Calculated properties

Calculations on hexagonal InGaO3 with r²SCAN yield a r.m.s. amplitude of thermal vibration of In along the c-axis at T = 298 K of 0.084 angstrom, a 298 K rms displacement ⟨u_⊥c²⟩^(1/2) of indium atoms of 0.057 angstrom, a r.m.s. amplitude of thermal vibration of Ga along the c-axis at T = 298 K of 0.060 angstrom, a 298 K rms displacement ⟨u_⊥c²⟩^(1/2) of gallium atoms of 0.059 angstrom, a r.m.s. amplitude of thermal vibration of O along the c-axis at T = 298 K of 0.074 angstrom and a 298 K rms displacement ⟨u_⊥c²⟩^(1/2) of oxygen atoms of 0.071 angstrom.

With r2SCAN+U, we obtain for MgMnSnO4 (magnesium manganese tin oxide) (Imma) a u_rms(Mg) along a at 298 K of 0.077 angstrom, an rms displacement of Mg along the b axis at 298 K of 0.074 angstrom, a r.m.s. amplitude of thermal vibration of Mg along the c-axis at T = 298 K of 0.073 angstrom, a u_rms(Mn) along a at 298 K of 0.082 angstrom, an rms displacement of Mn along the b axis at 298 K of 0.077 angstrom and a r.m.s. amplitude of thermal vibration of Mn along the c-axis at T = 298 K of 0.081 angstrom.

Calculations on A7 Sb with r2SCAN+rVV10 yield a r.m.s. amplitude of thermal vibration of Sb along the c-axis at T = 298 K of 0.113 angstrom and a 298 K rms displacement ⟨u_⊥c²⟩^(1/2) of antimony atoms of 0.103 angstrom.

With r²SCAN, we obtain for LiGdO2 (lithium gadolinium oxide) (Pnma) a u_rms(O) along a at 298 K of 0.082 angstrom, an rms displacement of O along the b axis at 298 K of 0.082 angstrom and a r.m.s. amplitude of thermal vibration of O along the c-axis at T = 298 K of 0.081 angstrom.

With r²SCAN, we obtain for SrNiSn3 intermetallic (I4mm) a r.m.s. amplitude of thermal vibration of Sr along the c-axis at T = 298 K of 0.116 angstrom, a 298 K rms displacement ⟨u_⊥c²⟩^(1/2) of strontium atoms of 0.114 angstrom, a r.m.s. amplitude of thermal vibration of Ni along the c-axis at T = 298 K of 0.092 angstrom, a 298 K rms displacement ⟨u_⊥c²⟩^(1/2) of nickel atoms of 0.098 angstrom, a r.m.s. amplitude of thermal vibration of Sn along the c-axis at T = 298 K of 0.097 angstrom and a 298 K rms displacement ⟨u_⊥c²⟩^(1/2) of tin atoms of 0.099 angstrom.

With r2SCAN+U, we obtain for Sc2AlVO6 (scandium aluminum vanadium oxide) (R3) a r.m.s. amplitude of thermal vibration of Sc along the c-axis at T = 298 K of 0.070 angstrom, a 298 K rms displacement ⟨u_⊥c²⟩^(1/2) of scandium atoms of 0.064 angstrom, a r.m.s. amplitude of thermal vibration of Al along the c-axis at T = 298 K of 0.065 angstrom, a 298 K rms displacement ⟨u_⊥c²⟩^(1/2) of aluminum atoms of 0.062 angstrom, a r.m.s. amplitude of thermal vibration of V along the c-axis at T = 298 K of 0.062 angstrom and a 298 K rms displacement ⟨u_⊥c²⟩^(1/2) of vanadium atoms of 0.058 angstrom.

With r²SCAN, we obtain for Be4Te3Se (P-4m2) a r.m.s. amplitude of thermal vibration of Be along the c-axis at T = 298 K of 0.097 angstrom, a 298 K rms displacement ⟨u_⊥c²⟩^(1/2) of beryllium atoms of 0.098 angstrom, a r.m.s. amplitude of thermal vibration of Te along the c-axis at T = 298 K of 0.080 angstrom, a 298 K rms displacement ⟨u_⊥c²⟩^(1/2) of tellurium atoms of 0.079 angstrom, a r.m.s. amplitude of thermal vibration of Se along the c-axis at T = 298 K of 0.080 angstrom and a 298 K rms displacement ⟨u_⊥c²⟩^(1/2) of selenium atoms of 0.080 angstrom.

With r²SCAN, we obtain for CaMg2Rh (Pnma) a u_rms(Ca) along a at 298 K of 0.103 angstrom, an rms displacement of Ca along the b axis at 298 K of 0.120 angstrom, a r.m.s. amplitude of thermal vibration of Ca along the c-axis at T = 298 K of 0.104 angstrom, a u_rms(Mg) along a at 298 K of 0.107 angstrom, an rms displacement of Mg along the b axis at 298 K of 0.100 angstrom and a r.m.s. amplitude of thermal vibration of Mg along the c-axis at T = 298 K of 0.111 angstrom.

With r²SCAN, we obtain for CdZnSeS (R3m) a r.m.s. amplitude of thermal vibration of S along the c-axis at T = 298 K of 0.109 angstrom and a 298 K rms displacement ⟨u_⊥c²⟩^(1/2) of sulfur atoms of 0.102 angstrom.

With r²SCAN, we obtain for Sr5Ga6O14 (strontium gallium oxide) (P21/c) a u_rms(Sr) along a at 298 K of 0.100 angstrom, an rms displacement of Sr along the b axis at 298 K of 0.099 angstrom, a r.m.s. amplitude of thermal vibration of Sr along the c-axis at T = 298 K of 0.096 angstrom, a u_rms(Ga) along a at 298 K of 0.080 angstrom, an rms displacement of Ga along the b axis at 298 K of 0.074 angstrom and a r.m.s. amplitude of thermal vibration of Ga along the c-axis at T = 298 K of 0.075 angstrom.

With r2SCAN+U, we obtain for Na2Ni3(PO4)2(OH)2 (C2/m) a u_rms(O) along a at 298 K of 0.093 angstrom, an rms displacement of O along the b axis at 298 K of 0.105 angstrom and a r.m.s. amplitude of thermal vibration of O along the c-axis at T = 298 K of 0.087 angstrom.

Calculations on SrCaAs2 (P-62m) with r2SCAN+rVV10 yield a r.m.s. amplitude of thermal vibration of Sr along the c-axis at T = 298 K of 0.094 angstrom, a 298 K rms displacement ⟨u_⊥c²⟩^(1/2) of strontium atoms of 0.095 angstrom, a r.m.s. amplitude of thermal vibration of Ca along the c-axis at T = 298 K of 0.098 angstrom, a 298 K rms displacement ⟨u_⊥c²⟩^(1/2) of calcium atoms of 0.096 angstrom, a r.m.s. amplitude of thermal vibration of As along the c-axis at T = 298 K of 0.091 angstrom and a 298 K rms displacement ⟨u_⊥c²⟩^(1/2) of arsenic atoms of 0.098 angstrom.

With r²SCAN, we obtain for Ba2Cu3O5 (Immm) a u_rms(Ba) along a at 298 K of 0.083 angstrom, an rms displacement of Ba along the b axis at 298 K of 0.084 angstrom, a r.m.s. amplitude of thermal vibration of Ba along the c-axis at T = 298 K of 0.089 angstrom, a u_rms(Cu) along a at 298 K of 0.083 angstrom, an rms displacement of Cu along the b axis at 298 K of 0.076 angstrom and a r.m.s. amplitude of thermal vibration of Cu along the c-axis at T = 298 K of 0.089 angstrom.

With r2SCAN+rVV10, we obtain for AgHg2InTe4 (silver mercury indium telluride) (I-42m) a r.m.s. amplitude of thermal vibration of Te along the c-axis at T = 298 K of 0.145 angstrom and a 298 K rms displacement ⟨u_⊥c²⟩^(1/2) of tellurium atoms of 0.144 angstrom.

With r2SCAN+rVV10, we obtain for MgInSb (Pnma) a u_rms(Mg) along a at 298 K of 0.141 angstrom, an rms displacement of Mg along the b axis at 298 K of 0.135 angstrom, a r.m.s. amplitude of thermal vibration of Mg along the c-axis at T = 298 K of 0.152 angstrom, a u_rms(In) along a at 298 K of 0.162 angstrom, an rms displacement of In along the b axis at 298 K of 0.188 angstrom and a r.m.s. amplitude of thermal vibration of In along the c-axis at T = 298 K of 0.167 angstrom.

Calculations on MgZnO2 (Pna21) with r²SCAN yield a u_rms(Mg) along a at 298 K of 0.077 angstrom, an rms displacement of Mg along the b axis at 298 K of 0.078 angstrom, a r.m.s. amplitude of thermal vibration of Mg along the c-axis at T = 298 K of 0.085 angstrom, a u_rms(Zn) along a at 298 K of 0.081 angstrom, an rms displacement of Zn along the b axis at 298 K of 0.080 angstrom and a r.m.s. amplitude of thermal vibration of Zn along the c-axis at T = 298 K of 0.085 angstrom.